Calculated properties

[DFT-PBEsol] HfRu2Y [P4/mmm, tetragonal]: density of electronic states g(E) within roughly 0.4 eV on either side of the Fermi level = 0.492 states/eV per atom, highest phonon frequency at q = 0 for the cell used in the calculation = 217.7 cm^-1